{"compound": "Ti2CN", "space_group": "R-3m, #166", "method": "r2SCAN", "cell length a [Å]": 3.031, "lattice constant c [Å]": 29.71}
{"compound": "LiZnN", "space_group": "F-43m, #216", "system": "cadmium substituting for lithium, sublattice concentration 1/16", "method": "PBEsol", "cell length a [Å]": 4.918, "average nearest-neighbor distance at the 4-coordinate dopant site [Å]": 2.284, "atomic volume change ΔΩ/Ω_0 [%]": 4.228}